First-principles data

Crystal & Space group & Theory & Lowest optical phonon at the zone centre (negative if imaginary) [cm⁻¹] \\
\hline
NaIn3 & Pm-3m & PET-MAD-S 1.6 (machine-learned potential) & 65.25 \\